Simulation summary

Task: estimate the rev-vdW-DF2 result for HCHO adsorbed on Ru(0001) with a precoverage of 2.0 CH$_{2}$CHCHCH$_{2}$ nm⁻² (1.02 nm² cell).
Answer: shortest C-Ru distance (adsorbate C, surface Ru) 2.18 Å, shortest H-Ru distance (adsorbate H, surface Ru) 1.89 Å, shortest O-Ru distance (adsorbate O, surface Ru) 2.05 Å, longest intra-adsorbate C-H bond length 1.20 Å and length of the C–O bond in the adsorbed state 1.36 Å